Computed values

r2SCAN+rVV10, from the Fermi surface run on monoclinic zirconium selenide (Zr₂Se₃) (C2/m, monoclinic) finished: mean plasma frequency = 3.77 eV
HSE06 hybrid DFT run on tetragonal GaCuGeTe₄ (I-4, tetragonal) finished: calculated least direct gap = 1.24 eV, calculated band gap with spin-orbit coupling = 0.53 eV
r2SCAN+rVV10 run on orthorhombic copper gallium telluride (Cu₃GaTe₄) (Pmn2₁, orthorhombic), (110) facet finished: work function = 5.3 eV
Boltzmann equation in the hybrid HSE06 run on CuZn2AlTe4 (I-42m) finished: share of the lattice thermal conductivity that is tunnelling between modes at 300 K by the Boltzmann equation in HSE06 = 0.89 %, ratio of the lattice thermal conductivity in HSE06 at 300 K in the best direction to that in the worst = 1, lattice thermal conductivity in HSE06 at 300 K in the worst direction = 9.94 W/(m K), mean width of the phonons, as a share of their frequency, in HSE06 at 300 K = 1.1 %, mean lattice thermal conductivity at 300 K by the Boltzmann equation in HSE06 = 9.97 W/(m K)
r2SCAN, for the best-conducting or the mean polarisation run on orthorhombic intermetallic LiZn₃Ga (Cmcm, orthorhombic) finished: energy of the lowest plasmon for the best-conducting or the mean polarisation = 12.45 eV
r2SCAN meta-GGA run on orthorhombic Cu₂SiTe₂S (Imm2, orthorhombic) finished: net moment = 0.0 μB/atom
HSE06 hybrid DFT run on AgZn2GaS4 (I-42m) finished: net moment = 0.0 μB/atom
r2SCAN+rVV10 run on tetragonal copper magnesium gallium telluride (CuMg₂GaTe₄) (I-42m, tetragonal) finished: density = 4.78 g/cm³, energy above competing phases = 41 meV/atom, cohesive energy = 3.24 eV/atom
r2SCAN meta-GGA run on orthorhombic strontium zinc oxide (SrZn₂O₃) (Cmc2₁, orthorhombic) finished: energy of formation = -2.1 eV/atom
r2SCAN meta-GGA run on monoclinic gadolinium iron phosphide (Gd₂Fe₁₂P₇) (Pm, monoclinic), (10-1) facet finished: surface energy = 1.6 J/m2
PBEsol+U run on triclinic vanadium oxide (V₄O₇) (P-1, triclinic) (remark: without LO-TO splitting) finished: top optical phonon = 724 cm-1
r2SCAN+U run on monoclinic Ti₂MnNiLi₂O₈ (C2/m, monoclinic) (remark: without scattering by spins) finished: lattice thermal conductivity along a at 300 K by the Boltzmann equation in r2SCAN+U = 6.67 W/(m K), lattice thermal conductivity along b at 300 K by the Boltzmann equation in r2SCAN+U = 10.47 W/(m K), lattice thermal conductivity along c at 300 K by the Boltzmann equation in r2SCAN+U = 7.01 W/(m K), lattice thermal conductivity in its best direction at 300 K by the Boltzmann equation in r2SCAN+U = 10.47 W/(m K), mean lattice thermal conductivity with one isotope of each element at 300 K by the Boltzmann equation in r2SCAN+U = 7.89 W/(m K)
r2SCAN meta-GGA run on triclinic bismuth palladium oxide (BiPd₂O₄) (P-1, triclinic) finished: volume = 13 Å³/atom
r2SCAN meta-GGA run on (101) kesterite ZnCu₂SiTe₄ surface finished: surface energy = 0.4 J/m2
r2SCAN meta-GGA run on monoclinic titanium tantalum carbide (Ti₃Ta₂C₄) (C2/m, monoclinic) finished: energy of formation = -0.9 eV/atom
r2SCAN0 run on FeSi-type RuGe finished: net moment = 0.0 μB/atom
perturbation theory (r2SCAN) run on pyrite-type MgSe₂ finished: electronic permittivity, as AMSET was given it = 6.4
DFT (PBEsol) run on tetragonal titanium niobium antimonide (Ti₂NbSb) (P4/mmm, tetragonal) finished: resistivity at 300 K of a square wire 8 nm wide = 32.0 μΩ cm
r2SCAN meta-GGA run on (112) tetragonal Nb₅GeB₂ surface (I4/mcm, tetragonal) finished: surface energy = 2.8 J/m2
r2SCAN+rVV10 run on tetragonal In₂MgGeN₄ (I-42m, tetragonal) finished: density = 5.87 g/cm³, energy above competing phases = 39 meV/atom, cohesive energy = 4.21 eV/atom
r2SCAN meta-GGA run on (010) monoclinic Al(NO₃)₃·6H₂O surface (C2/c, monoclinic) finished: surface energy = 0.2 J/m2
r2SCAN meta-GGA run on tetragonal BeCu₂SiS₄ (I-42m, tetragonal) finished: density = 3.66 g/cm³, energy above competing phases = 35 meV/atom, cohesive energy = 4.21 eV/atom
r2SCAN meta-GGA run on monoclinic yttrium mercury oxide (Y₂HgO₄) (C2/m, monoclinic) finished: density = 7.08 g/cm³, energy above competing phases = -16 meV/atom, cohesive energy = 5.76 eV/atom
BSE on r2SCAN run on orthorhombic bismuth tin sulfide (Bi₂Sn₂S₅) (Pnma, orthorhombic), element: S finished: depth of the S K edge's first peak under the conduction band by the Bethe-Salpeter equation = -0.7 eV, linear dichroism of the S K edge = 0.19 Mb